Computed values

scheelite-type CaZnF$_4$ | DFT-HSE06 | computed E$_g$ 7.75 eV
Zr$_2$Sb$_2$S$_7$ (No. 164) | r2SCAN+rVV10 | average volume per atom 23.6 Å^3/atom